{"compound": "ferroelectric Pca21-phase Hf0.5Zr0.5O2 with uncompensated V_O (1.56% of O sites)", "system": "biaxially strained (-2%) (001) film, single Hf16Zr16O63 SQS, coherent polarization reversal, O-crossing path through Pbcm (cation planes traversed)", "method": "r2SCAN+rVV10", "volume per cation site (at the transition state) [Å³]": 32.14, "calculated band gap (at the transition state) [eV]": 2.16}
{"compound": "tetragonal (P42/nmc) ZrO2 with Mg on 3.12% of the cation sites and compensating vacancies on 1.56% of the O sites", "system": "clamped to the polar phase's (001) plane at -2% biaxial strain, in its own lowest orientation, one quasi-random Zr31MgO63 cell", "method": "r2SCAN+rVV10", "volume per cation site [Å³]": 32.69, "mean in-plane stress (positive if tensile) [GPa]": -7.3}
{"compound": "polar o-phase ZrO2 with Ce replacing 6.25% of the cations plane by plane, in adjacent cation planes normal to its b axis", "system": "zero stress, Zr30Ce2O64 supercell, homogeneous switching with the polar and spacer layers exchanging roles", "method": "r2SCAN+rVV10", "volume per cation site (at the transition state) [Å³]": 34.43, "calculated band gap (at the transition state) [eV]": 2.63}
{"compound": "HfO2:Er (Pca2₁, 6.25% cation-site substitution, 1.56% of O sites vacant for charge balance)", "system": "stress-free, one Hf30Er2O63 SQS, homogeneous ferroelectric reversal along the tetragonal-mediated path", "method": "r2SCAN+rVV10", "remark": "the tetragonal structure is distorted; 4f levels left out", "volume per cation site (at the transition state) [Å³]": 33.49, "calculated band gap (at the transition state) [eV]": 4.39}
{"compound": "Pca2₁ ZrO2 with 12.5% Nb on cation sites and 6.25% N on anion sites", "system": "fully relaxed, one Zr28Nb4O60N4 SQS, uniform shift-across (SA) switching path through Pbcm, O passing through the cation planes", "method": "r2SCAN+rVV10", "volume per cation site (at the transition state) [Å³]": 32.99, "calculated band gap (at the transition state) [eV]": 3.07}
{"compound": "wurtzite GaN with 12.5% Be and 12.5% Hf on the cation sublattice", "system": "relaxed lattice parameters and positions (zero stress), one Ga36Be6Hf6N48 SQS, no configurational averaging", "method": "r2SCAN+rVV10", "volume per cation site [Å³]": 22.56, "c/a ratio": 1.597, "mean internal parameter u": 0.3818}
{"compound": "tetragonal (P42/nmc) ZrO2 with Be on 3.12% of the cation sites and compensating vacancies on 1.56% of the O sites", "system": "clamped to the polar phase's (111) plane at -2% biaxial strain, in its own lowest orientation, one quasi-random Zr31BeO63 cell", "method": "r2SCAN+rVV10", "volume per cation site [Å³]": 33.34, "mean in-plane stress (positive if tensile) [GPa]": -2.2}
{"compound": "Mg-substituted wurtzite ZnO (66.7% cation-site substitution)", "system": "uniform switching path through layered-hexagonal, (0001) film, ε_biax = +1%, one quasirandom Mg32Zn16O48 cell", "method": "r2SCAN+rVV10", "volume per cation site (at the transition state) [Å³]": 20.83, "c/a ratio (at the transition state)": 1.351, "calculated band gap (at the transition state) [eV]": 3.00}